First-principles data

At the binary-encounter-Bethe (BEB) theory on Hartree-Fock orbitals with an ωB97M-V threshold level, gaseous HfCp(OMe)3 (name: (cyclopentadienyl)trimethoxohafnium) (remark: not checked against measurements; Hartree-Fock's electronic state may differ from DFT's) shows a total electron impact ionisation cross-section at 10 eV of 0.412 Å², a total electron impact ionisation cross-section at 12 eV of 1.28 Å², a total electron impact ionisation cross-section at 15 eV of 3.49 Å², a total electron impact ionisation cross-section at 20 eV of 8.68 Å², a total electron impact ionisation cross-section at 30 eV of 17.2 Å² and a total electron impact ionisation cross-section at 50 eV of 24.7 Å².
At the HSE06 + Boltzmann transport with a constant mean free path level, TaGa3 intermetallic in I4/mmm, No. 139 (r2SCAN-optimized geometry) (remark: not checked against measurements) shows a three-axis average of the transverse orbital MR at a field-mean free path product of 100 T nm of 3.2 %, a three-axis average of the transverse orbital MR at a field-mean free path product of 1000 T nm of 79 %, a longitudinal Lorentz-force magnetoresistance Δρ/ρ0 (three-axis mean, B × mean free path = 100 T nm) of 0.78 % and a longitudinal Lorentz-force magnetoresistance Δρ/ρ0 (three-axis mean, B × mean free path = 1000 T nm) of 7.0 %.
At the HSE06 level, alpha-NiAs2 (relaxed using the r2SCAN functional, a the shortest axis and c the longest) shows a ballistic-limit conductance per cross-sectional area, current crossing the (001) plane of 0.117 ×10¹⁵ S/m², a ballistic-limit conductance per cross-sectional area, current crossing the (100) plane of 0.0979 ×10¹⁵ S/m², a ballistic-limit conductance per cross-sectional area, current crossing the (010) plane of 0.101 ×10¹⁵ S/m², a ballistic-limit conductance per cross-sectional area, current crossing the (110) plane of 0.102 ×10¹⁵ S/m², a ballistic-limit conductance per cross-sectional area, current crossing the (101) plane of 0.104 ×10¹⁵ S/m² and a ballistic-limit conductance per cross-sectional area, current crossing the (011) plane of 0.113 ×10¹⁵ S/m².
At the HISS level, a-InGaZnO (In:Ga:Zn = 3:1:2) with one O atom replaced by N (O site originally coordinated by Ga (1.80 Å) and two In (2.07 and 2.24 Å)) (remark: a learned potential made the glass; not checked against measurements, and a related check on crystals missed; a single hole may be bound too weakly; one site in one model) shows an effective electron correlation energy (U) of -0.14 eV.
At the HSE06 level, the vacancy-B pair (V_Y–B_Y) in cubic Y2O3 (most stable configuration on the diffusion path) (remark: a rival form or path lies close; not checked against measurements) shows a lowest diagonal component of the elastic dipole tensor in its principal axes, for charge state -3 and a Fermi level at the valence band edge (positive if it swells the crystal) of -2.3 eV, a middle principal elastic dipole moment at charge -3, Fermi level at VBM (sign convention: positive expands the crystal) of 4.2 eV and a maximum eigenvalue of the elastic dipole tensor Pij for q = -3 and EF = E_VBM (positive = expansive) of 23.1 eV.
At the r²SCAN level, an O atom (bonded to 1 In and 3 Zn at 2.00 to 2.20 Å) in amorphous InZnO_x (In/Zn = 1/3) (undefected host, quenched structure no. 2) (remark: such values missed their lab check; a learned potential made the glass) shows a C_Q(¹⁷O) of 4.43 MHz and a quadrupolar asymmetry parameter ηQ of 0.13.
According to r2SCAN-D4//ωB97X-D3(BJ), the gas-phase dissociative ionization e⁻ + Te(iPr)F → TeF⁺ + iPr + 2 e⁻ (remark: not checked against measurements) has a 0 K thermochemical threshold energy of 11.06 eV.
At the HSE06 ΔSCF on r2SCAN+rVV10 geometries level, an N atom (in C6H20HfN3O3Sn; bonded to 2 C, Sn and Hf) of the adsorbed product of the step Sn-O-H* + Hf(NMe2)4 → Sn-O-Hf(NMe2)3* + HNMe2 (earlier: SnCl4 binds at O-H and loses Cl as HCl, then H2O replaces the grafted group's Cl with OH, releasing HCl (three times)) on α-cristobalite SiO2(101) with 4.9 single silanols per nm² (coverage 0.61 per nm²) (remark: its lab check passed, but had no case like this; the product may have lower forms) shows a N 1s binding energy (referenced to the vacuum level of the adsorbate-free surface, calibrated to one measured line) of 404.65 eV.
At the HSE06 on r2SCAN geometries level, an In atom (bonded to 6 O; to 5 O without the defect; 3.63 Å from the defect) at an O vacancy (charge 0; the missing O was bonded to 1 In, 2 Ga and 1 Zn; nearest metals Ga at 1.7 Å, Zn at 1.8 Å, In at 2.4 Å, Ga at 2.5 Å and Ga at 3.4 Å) in amorphous InGaZnO4 of low density (5.53 g/cm³) (remark: such values missed their lab check, which had only other elements; a learned potential made the glass) shows a nuclear quadrupole interaction constant C_Q(¹¹⁵In) of 203 MHz.
At the ωB97X-D3(BJ) level, gaseous PO(OH)2 (name: dihydroxooxophosphorus) shows a shortest centre–ligand P–O bond distance of 1.474 Å, a maximum P–O distance (central atom to ligand) of 1.606 Å, a min ∠O-P-O of 97 deg and a largest angle subtended at P by two O atoms of 117 deg.
According to r2SCAN+rVV10//rev-vdW-DF2, Ir(211) slab with a SiH adsorbate layer (periodic surface cell of 1.09 square nanometres) (remark: lies above a mixture of thinner and denser layers in rev-vdW-DF2) has an adlayer formation energy per adsorbate at 12.8/nm², with gaseous SiH4 and H2 as reference states of -1.76 eV.
At the transition-state theory on optB88-vdW//r2SCAN+rVV10 level, the reaction Hf(NMe2)4 → Hf(NMe2)3* + NMe2* (Hf(NMe2)4 = tetrakis(dimethylamido)hafnium) on pristine amorphous HfO2 (in-plane cell area 1.19 nm², pressure of the gas 10 Pa) (remark: r2SCAN+rVV10 missed its lab check on sticking probabilities; one patch of a glass that a learned potential made; other bonds change too; the adsorbed molecule has a nearly broken bond) shows an Arrhenius activation energy of the reaction from the adsorbed state at 250 °C of 0.33 eV and a log10 k_fwd (k_fwd in s⁻¹, adsorbed reactant) at 250 °C of 10.2.
At the r2SCAN+rVV10 level, the coincidence interface of Ru(0001) with N-terminated WC-type TaN(0001) (16:13 coincidence cell, rotation angle 13.9°, TaN strained by 2.2% and 2.2%) (remark: not checked against measurements; an idealized interface; its electronic or magnetic state is unsure) shows a work of separation for cohesive failure in the Ru, leaving its interfacial layer bonded to the other side of 6.62 J/m².
According to PBEsol, Mo self-diffusion along the Σ11 (113)[1-10] symmetric tilt grain boundary in bcc Mo (remark: the same calculation in r2SCAN missed its lab check) has an E_f(V_Mo) of 1.33 eV and a formation energy of the Mo self-interstitial atom (SIA) of 1.18 eV.
According to r2SCAN + Landauer transport, S at the Σ7 (321)[-111] symmetric tilt grain boundary in fcc Cu (substituting for Cu, 1.05 solute atoms per nm²) (remark: this method missed its lab check on pure metals' clean boundaries; may not be converged) has an added area-specific resistance vs. the undoped boundary of 0.124 fΩ m², a resistance-area product of 0.280 fΩ m², an average reflection probability R of 24.3 % and a ballistic Landauer conductance per unit area of 0.8672 ×10¹⁵ S/m².
At the r²SCAN level, a Ga atom (bonded to 5 O; 3.42 Å from the defect) at an O vacancy holding one H (charge -1; as H on metal; the missing O was bonded to 3 Ga; nearest metals Ga at 1.6 Å, Ga at 1.6 Å, Ga at 2.1 Å, Ga at 3.3 Å and Ga at 3.4 Å) in amorphous Ga2O3 (remark: such values missed their lab check; a learned potential made the glass; metals trap two of the electrons, and in HSE06 such forms are almost never as stable as charge +1) shows a ⁷¹Ga quadrupolar coupling constant C_Q of 6.0 MHz and a quadrupolar asymmetry parameter ηQ of 0.84.
According to DD-PBE0, a-InGaZnO (In:Ga:Zn = 1:1:2) with one O atom replaced by F (O site, defect-free cell: d(O–In) = 2.04, 2.17 Å, d(O–Zn) = 2.07, 2.10 Å) (remark: a learned potential made the glass; not checked against measurements; one site in one model) has an energy change on filling the oxygen vacancy from ½F2 (charge 0 before and +1 after, Fermi level at the conduction band edge, negative if favourable) of -3.21 eV and an energy change on filling the oxygen vacancy from ½F2 (charge +2 before and +1 after, Fermi level at the conduction band edge, negative if favourable) of -5.38 eV.
According to PBEsol (partly with r2SCAN force constants) + T-matrix and Boltzmann transport, Cr on Al's site in alpha-Al2O3 in R-3c (neutral, 3 unpaired electrons, 1e20 defects/cm³, averaged over directions) (remark: the same calculation in r2SCAN missed its lab check; leaves out scattering by the defect's spin or reorientation) has a κL (300 K, defect mass perturbation only) of 34.2 W m-1 K-1 and a phonon thermal conductivity at 300 K with defect-induced force-constant changes but no mass difference of 35.6 W m-1 K-1.
At the scalar-relativistic LDA level, an isolated neutral Ar–Hg atom pair (collision: head-on, energy: CM frame, electronic state: lowest found) (remark: not checked against measurements) shows a r_min(E = 1000 eV) of 0.623 Å and a r_min(E = 3000 eV) of 0.4374 Å.
According to scalar-relativistic r2SCAN, an isolated pair of neutral Zn and In atoms (lowest electronic state found) has an energy of the HOMO with the atoms 0.3 Å apart of -2.42 eV, an energy of the HOMO with the atoms 0.35 Å apart of -2.71 eV, an energy of the HOMO with the atoms 0.4 Å apart of -3.74 eV, an energy of the HOMO with the atoms 0.45 Å apart of -6.95 eV, an energy of the HOMO with the atoms 0.5 Å apart of -5.68 eV and an energy of the HOMO with the atoms 0.6 Å apart of -5.03 eV.
According to r2SCAN+rVV10 with HSE06 band edges, interstitial Mg in monoclinic As2Se3 in P21/c (remark: not converged with the cell's size; a lower state may be missing; a charge may not be stable) has a (+/0) thermodynamic transition level above the valence band edge of 1.38 eV and a (+/0) thermodynamic transition level below the conduction band edge of 0.62 eV.
According to r2SCAN-D4/SMD//B3LYP-D4, the Si–N bond-breaking reaction between NH2O⁻ and a cluster mimicking silicon nitride (Si(OH)3-NH2) under aqueous conditions (3 additional explicit water molecules, 1 M etchant, associative pathway, not the lowest path found) (remark: this method missed its lab check; ωB97M-V's Si-N barriers are far below those from measured etch rates) has a Gibbs free energy barrier at 25 °C (largest rise from the reactants or any preceding minimum) of 53.7 kJ/mol.
According to ωB97M-V//ωB97X-D3(BJ), the gas-phase dissociation Hmmp⁺ → CH3OCHC(CH3)2OH + H⁺ (parent molecule: 1-methoxy-2-methyl-2-propanol) (remark: not checked against measurements) has a reaction energy for dissociation at 0 K of 8.79 eV.
According to ωB97X-D3(BJ), gaseous Rh(acac)3 (name: tris(acetylacetonato)rhodium) has a q_Hirshfeld(Rh) of 0.56 e and a Hirshfeld charge on each acetylacetonato ligand of -0.19 e.
At the rev-vdW-DF2 level, Pt6Si5 in P21/m shows a cell volume per atom of 16 Å3/atom.
At the r²SCAN level, an N vacancy near the interface of SiO2 on Si3N4 (layer: amorphous Si3N4, distance from interface 1: 4.6 Å, bonded atoms: 3 Si) (remark: one site in one model; not converged with the cell's size; the same calculation in HSE06 missed its lab check) shows an ε(+1/0) − E_VBM, a-Si3N4 of 1.96 eV.
According to LAK ΔSCF on r2SCAN geometries, a metal with a share of the trapped electrons at an O vacancy holding one H (charge -1; with two electrons trapped on metals) in amorphous In-Ga oxide (In:Ga = 1:1) (remark: not checked against measurements; a learned potential made the glass; without the cell's charged background, about 0.2 eV higher per unit of positive charge; some sites may ionize in a larger cell; most sites are probably less stable than at charge +1) has a mean shift in Ga 2p core-electron binding energy (ΔCEBE) across 4 sites where the atom is gallium, measured from that element's average in the defect-free film of -0.45 eV, a lowest Ga 2p binding energy shift among 4 Ga sites with respect to the Ga average in the defect-free film of -0.53 eV, an Eb(Ga 2p, highest of 4 Ga sites) − Eb(Ga 2p, defect-free film mean) of -0.36 eV, a mean shift in In 3d core-electron binding energy (ΔCEBE) across 13 sites where the atom is indium, measured from that element's average in the defect-free film of -0.51 eV, a lowest In 3d binding energy shift among 13 In sites with respect to the In average in the defect-free film of -1.10 eV and an Eb(In 3d, highest of 13 In sites) − Eb(In 3d, defect-free film mean) of -0.15 eV.
According to HSE06 on r2SCAN geometries, Si migration by the vacancy mechanism in ZrN in Fm-3m (on Zr's site, paired with a vacancy of Zr) (remark: not checked against measurements; a hybrid on so coarse a k-mesh is unreliable in a metal; activation energies built on it missed their lab check) has an Em (3D) of 3.94 eV.
According to harmonic transition-state theory on rev-vdW-DF2, the reaction MoH* → Mo* + H* on Si-terminated Mo3Si(110) (remark: this method missed its lab check on barriers) has a log10(k1/s⁻¹), forward step, T = 200 °C of 8.4, a log10(k1/s⁻¹), forward step, T = 300 °C of 9.3, a log10(k1/s⁻¹), forward step, T = 400 °C of 9.9 and a log10 of the reverse reaction rate per site in s⁻¹ at unit coverages and 300 °C of 11.9.
According to r2SCAN ΔSCF, an O atom (neighbours In at 2.08 Å (which has 5 O), In at 2.13 Å (6 O), In at 2.16 Å (5 O); 2.86 Å from the defect) at an O vacancy (charge 0; the missing O was bonded to 2 In and 2 Zn; nearest metals Zn at 1.6 Å, Zn at 1.9 Å, In at 2.1 Å, In at 2.5 Å and Ga at 3.4 Å) in amorphous In-Ga-Zn oxide (In:Ga:Zn = 2:1:1) (remark: not checked against measurements; a learned potential made the glass) has an O 1s BE shift vs. mean O BE of the defect-free film of -0.17 eV.
At the HSE06-D3(BJ)//r2SCAN+rVV10 level, the reaction O-H* + O-HfCl3* → (O)2HfCl2* + HCl (later ligand exchange; following O-H* + HfCl4 → O-HfCl3* + HCl; the grafted Hf is bonded to two O and one OH of the surface) on hydroxylated m-ZrO2(-111) (4.5 bridging OH nm⁻²) (1.33 nm² simulation cell) (remark: not checked against measurements) shows a ΔE to the non-interacting products (reaction energy) of 2.24 eV, a ΔEr at the best site identified, products at infinite separation of 1.92 eV, a ΔE(ads. products), pre-desorption reaction energy of 1.63 eV and an energy required to desorb the gaseous product of 0.61 eV.
According to r²SCAN, the 78 O atoms in amorphous GaZnO_x (Ga/Zn = 1/5) (undefected host, quenched structure no. 2) (remark: not checked against measurements; a learned potential made the glass) has a mean initial-state O 1s core-level shift (CLS) of the 18 sites with 1 Ga and 2 Zn nearest neighbours, relative to the mean binding energy of all O sites of -0.29 eV, a mean initial-state O 1s core-level shift (CLS) of the 22 sites with 1 Ga and 3 Zn nearest neighbours, relative to the mean binding energy of all O sites of 0.32 eV, a site-averaged O 1s binding energy shift ΔEB neglecting final-state effects for the 3 atoms with a first coordination shell of 3 Zn, relative to the overall O average of -0.83 eV and a site-averaged O 1s binding energy shift ΔEB neglecting final-state effects for the 30 atoms with a first coordination shell of 4 Zn, relative to the overall O average of -0.02 eV.